With MACE-MPA-0 (machine-learned potential), we obtain for Co substituting for Pd in Pt3PdSi4 (space group Pm) (sublattice concentration 1/4) a substitutional energy of 0.06 eV. Calculations on a sheet of 1T-HfS2 (space group P-3m1) (1 layer) with DFT (LDA) yield an electron affinity (EA) of 5.41 eV. With DFT-PBE, we obtain for TiSiO4 (space group C2) a mean atomic volume of 18.9 Å^3/atom. With DFT-PBE, we obtain for Cu substituting for Co (next to 1 Co, 3 Mn and 4 Si) in Mn3Co3Si2 (space group R-3m) (doped with 16.7% copper) an average DOS within approximately ±0.4 eV of the Fermi level of 0.962 states/eV per atom, a spin polarization P close to the Fermi level of -12.15 %, a total spin moment ms of the cell of 20.74 μ_B and a maximum site-projected spin moment of 2.823 μ_B. With PBE+U, we obtain for the (1 0 0) CdZn2S3 surface (space group I-4m2) (film 7.9 angstroms in thickness) a computed Eg (direct) of 2.079 eV. With EAM (force field), we obtain for the (1 0 0) η2-AlCu surface (film 8.9 angstroms in thickness) a specific surface energy of 1.20 J/m^2. With DFT (LDA), we obtain for N substituting for O (4-fold site) in InAl3O6 (space group R3) (doped with 16.7% nitrogen) a total spin moment ms of the cell of 1 μ_B and a maximum site-projected spin moment of 0.628 μ_B. Calculations on the (110) surface of LuAuSn (space group F-43m) (9.4 Å film) with DFT-PBE yield a computed Eg of 0.00 eV. With DFT-PBEsol, we obtain for a neutral Cd antisite on the Sb site (next to 3 Cd and 1 Sn) in CdSnSb2 (space group R3m) (28-atom supercell) an average DOS within approximately ±0.4 eV of the Fermi level of 0.230 states/eV per atom. Calculations on In substituting for Si in Cu2HgSiSe4 (space group I-4) (sublattice concentration 1/4) with DFT-PBEsol yield a lattice parameter along the a axis of 5.638 Å, a lattice constant c of 11.44 Å, a ⟨d⟩ from the doped site to its 4 NNs of 2.580 Å and a relative change in volume per atom of 1.857 %. With r²SCAN+D3(BJ), we obtain for the (1 1 0) facet of halite (NaCl) (film 7.9 angstroms in thickness) an electron affinity (EA) of 1.46 eV. In the lab, NaCl (rock salt, Fm-3m) shows an electron affinity of 0.5 eV (single crystal, from lowering of Na work function at Na colloids in NaCl, photoconductivity versus photoemission threshold). With TPSS, we obtain for Al6SiGe (space group P-6m2) an E_form of 0.11 eV/atom. Calculations on a neutral Pb-site vacancy (next to 10 Pb and 2 Sb) in Pb5Sb (space group R32) (24-atom supercell) with SCAN yield an average DOS within approximately ±0.4 eV of the Fermi level of 0.526 states/eV per atom. With DFT (LDA), we obtain for the (110) surface of VFeSb (space group F-43m) (10.2 Å film) (remark: doubtful: it includes the strain energy of another functional's geometry) a specific surface energy of 2.25 J/m^2. With DFT-PBE, we obtain for Au (space group Fm-3m) an average DOS within approximately ±0.2 eV of the Fermi level of 0.234 states/eV per atom and an avg. Fermi velocity vF of 16.62 10⁵ m/s. With HSE06@PBE, we obtain for a sheet of Pb3SnO4 (space group Pm) (2 layers) a computed Eg of 2.52 eV.